First-principles data

With HSE06, we obtain for N on O's site next to interstitial F in monoclinic ZrO2 [P21/c] (charge -1, spin 1/2, on the O site with 3 Zr at a mean 2.09 Å, about C1 symmetry, nucleus: Zr with 6 O at 2.05 to 2.32 Å and 1 N at 2.18 Å, 2.18 Å from the atom with the most spin) (remark: this charge is never the stable one) a C$_Q$(⁹¹Zr) of -33.4 MHz, an EFG asymmetry (V$_{xx}$ − V$_{yy}$)/V$_{zz}$ of 0.54, a spin density integrated over the atom's Voronoi cell of -0.009 electrons, a spin-up minus spin-down s occupation in the atom's PAW sphere of -0.003 electrons and a d-projected spin magnetization within the atom's PAW sphere of -0.010 electrons. With PBEsol on HSE06 geometries, we obtain for an aluminum dopant on an yttrium site adjacent to a zirconium dopant on an yttrium site in C-type Y$_2$O$_3$ (charge 0, spin 1/2, on the Y site with 6 O at a mean 2.28 Å and the Y site with 6 O at a mean 2.28 Å, about C1 symmetry, nucleus: Zr with 6 O at 2.01 to 2.23 Å, part of the defect, 6.01 Å from the atom with the most spin) (remark: not checked against measurements; the sign means little, as η is near 1) a C$_Q$(⁹¹Zr) of 28.6 MHz. With HSE06, we obtain for a magnesium dopant on an aluminum site adjacent to a zirconium dopant on an aluminum site in w-AlN (charge -1, spin 1/2, about Cs symmetry, nucleus: Zr with 5 N at 1.99 to 2.73 Å, part of the defect and with the most spin) (remark: not checked against measurements) a C$_Q$(⁹¹Zr) of -25.9 MHz and an EFG asymmetry (V$_{xx}$ − V$_{yy}$)/V$_{zz}$ of 0.43. Calculations on a zirconium dopant on a silicon site adjacent to the oxygen self-interstitial in α-quartz SiO$_2$ (charge -1, spin 1/2, about C1 symmetry, nucleus: Zr with 5 O at 1.95 to 2.06 Å, part of the defect, 2.06 Å from the atom with the most spin) with PBEsol on HSE06 geometries yield a C$_Q$(⁹¹Zr) of -35.2 MHz and a spin density integrated over the atom's Voronoi cell of -0.013 electrons.